First-principles data

first intermediate in the aqueous cleavage of the Si-P bond of SiF3-PH2 (a cluster model of phosphorus-doped silicon) by water, 3 further explicit waters, in pure water, associative path; at this point: adduct / ωB97M-V/SMD//B3LYP-D4 / Wiberg bond index of the Si–P bond to the leaving group: 0.91 / IAO charge on the central Si atom: 1.76 e / IAO charge on the leaving P: -0.22 e / new-bond Si–O Wiberg index: 0.56